Computed values

* FeCo5 (space group Cmmm): r2SCAN G 79 GPa, Young's modulus E 210 GPa
* rock-salt ScP (space group Fm-3m): r2SCAN G 70 GPa, Young's modulus E 171 GPa
* Hg2GeTe4 (space group I-4): r²SCAN+D4 G 16 GPa, Young's modulus E 41 GPa
* CuPdS2 (space group C2/m): r2SCAN G 22 GPa, Young's modulus E 58 GPa
* ScRu3Al2 (space group Cmmm): PBEsol G 81 GPa, Young's modulus E 212 GPa
* ScMoGe (space group Pnma): r2SCAN G 85 GPa, Young's modulus E 213 GPa
* ScNi6Ge4 (space group R-3m): r2SCAN G 43 GPa, Young's modulus E 118 GPa
* Sr3Ga3N5 (space group C2/c): r2SCAN G 44 GPa, Young's modulus E 114 GPa
* Ag2InAlSe4 (space group I-4): r²SCAN+rVV10 G 14 GPa, Young's modulus E 38 GPa
* Ta4FeGe (space group P4/mcc): r2SCAN G 119 GPa, Young's modulus E 301 GPa
* Sc2NiS (space group Cmcm): r2SCAN G 48 GPa, Young's modulus E 125 GPa
* Ca3Ni4As4 (space group Immm): r2SCAN G 45 GPa, Young's modulus E 116 GPa